[optB88-vdW on rev-vdW-DF2 geometries] clean AlN(10-10) surface, ordered monolayer of the carboxylic acid C7H6O2 (R-COOH → RCOO* + H*, R = phenyl, H* on a surface anion) (remark: not checked against measurements; a small difference, which magnifies errors): reaction energy per added molecule (on going from 2.59 to 3.24 per nm², negative if favourable) = -5.3 eV, reaction energy per added molecule (on going from 3.24 to 4.32 per nm², negative if favourable) = -3.1 eV
[r²SCAN+rVV10 on rev-vdW-DF2 geometries] bare tetragonal SrTiO3(001), TiO2-ended, ordered monolayer of the phosphonic acid C6H7O3P (R-PO(OH)2 → RPO3H* + H*, R = phenyl, H* on a surface anion) (remark: not checked against measurements; a small difference, which magnifies errors): reaction energy per added molecule (on going from 2.20 to 3.30 per nm², negative if favourable) = -3.7 eV
[optB88-vdW on rev-vdW-DF2 geometries] clean NiAl(110) surface, ordered monolayer of the alcohol C18H38O (R-OH → RO* + ½ H2, R = octadecyl) (remark: not checked against measurements; a small difference, which magnifies errors): reaction energy per added molecule (on going from 3.46 to 4.33 per nm², negative if favourable) = -3.7 eV
[r²SCAN+rVV10 on rev-vdW-DF2 geometries] clean Ta(110), ordered monolayer of the alkyne C10H18 (R-C≡CH → RCC* + ½ H2, R = octyl) (remark: not checked against measurements; a small difference, which magnifies errors): reaction energy per added molecule (on going from 3.72 to 4.35 per nm², negative if favourable) = -4.7 eV, reaction energy per added molecule (on going from 4.35 to 5.21 per nm², negative if favourable) = -3.5 eV
[rev-vdW-DF2] clean TiN(100) surface, ordered monolayer of the sulfonic acid C10H5F17O3S (R-SO3H → RSO3* + ½ H2, R = 1H,1H,2H,2H-perfluorodecyl) (remark: not checked against measurements; a small difference, which magnifies errors): reaction energy per added molecule (on going from 2.80 to 3.20 per nm², negative if favourable) = -3.0 eV, reaction energy per added molecule (on going from 3.20 to 3.74 per nm², negative if favourable) = -3.6 eV
[r²SCAN+rVV10 on rev-vdW-DF2 geometries] bare Re(0001), ordered monolayer of the carboxylic acid C5H10O2 (R-COOH → RCOO* + ½ H2, R = butyl) (remark: not checked against measurements; a small difference, which magnifies errors): reaction energy per added molecule (on going from 3.81 to 4.36 per nm², negative if favourable) = -2.1 eV, reaction energy per added molecule (on going from 4.36 to 5.08 per nm², negative if favourable) = -1.5 eV
[optB88-vdW on rev-vdW-DF2 geometries] clean Ni(111), ordered monolayer of the phosphonic acid C11H23O3P (R-PO(OH)2 → RPO3H* + ½ H2, R = undec-10-enyl) (remark: not checked against measurements; a small difference, which magnifies errors): reaction energy per added molecule (on going from 3.21 to 3.85 per nm², negative if favourable) = -2.5 eV, reaction energy per added molecule (on going from 3.85 to 4.81 per nm², negative if favourable) = -3.1 eV
[r²SCAN+rVV10 on rev-vdW-DF2 geometries] adsorbate-free monoclinic WO3(001) surface, ordered monolayer of the carboxylic acid C7HF5O2 (R-COOH → RCOO* + H*, R = pentafluorophenyl, H* on a surface anion) (remark: not checked against measurements; a small difference, which magnifies errors; at one density or more, protons moved, so the layer isn't quite the equation's product): reaction energy per added molecule (on going from 1.84 to 3.69 per nm², negative if favourable) = -1.6 eV
[optB88-vdW on rev-vdW-DF2 geometries] clean RuO2(110) surface, ordered monolayer of the sulfonic acid C8H18O3S (R-SO3H → RSO3* + H*, R = octyl, H* on a surface anion) (remark: not checked against measurements; r2SCAN+rVV10's magnetism here may be an artefact; a small difference, which magnifies errors; at one density or more, not every molecule is bonded to the surface; at one density or more, protons moved, so the layer isn't quite the equation's product; at one density or more, without spin, though the layer may be magnetic): reaction energy per added molecule (on going from 3.40 to 5.10 per nm², negative if favourable) = -1.8 eV
[optB88-vdW on rev-vdW-DF2 geometries] Ta-terminated (0001) face of θ-TaN, ordered monolayer of the phosphonic acid C12H27O3P (R-PO(OH)2 → RPO3H* + ½ H2, R = dodecyl) (remark: not checked against measurements; the uncoated surface has a lower, rebuilt form; a small difference, which magnifies errors; at one density or more, a head's P has sunk onto the metal, so it's no plain phosphonate; at one density or more, a packing with broken molecules is lower, so the layer may not last; at one density or more, a proton has passed between the heads, so the equation gives their average form): reaction energy per added molecule (on going from 3.84 to 4.48 per nm², negative if favourable) = -3.8 eV
[rev-vdW-DF2] unpassivated (110) face of rutile-structured SnO2, ordered monolayer of the phosphonic acid C10H6F17O3P (R-PO(OH)2 → RPO3H* + H*, R = 1H,1H,2H,2H-perfluorodecyl, H* on a surface anion) (remark: not checked against measurements; sensitive to the slab's thickness; a small difference, which magnifies errors; at one density or more, protons moved, so the layer isn't quite the equation's product): reaction energy per added molecule (on going from 1.86 to 2.33 per nm², negative if favourable) = -4.2 eV
[r²SCAN+rVV10 on rev-vdW-DF2 geometries] hydroxylated monoclinic HfO2(-111) with 2.3 terminal and 2.3 bridging OH per nm², ordered monolayer of the silanetriol C8H20O3Si (O-H* + R-Si(OH)3 → O-Si(OH)2R* + H2O, R = octyl) (remark: not checked against measurements; the silanes aren't cross-linked; a small difference, which magnifies errors; at one density or more, protons moved, so the layer isn't quite the equation's product; at one density or more, includes a rearrangement of the surface): reaction energy per added molecule (on going from 2.29 to 4.58 per nm², negative if favourable) = -1.2 eV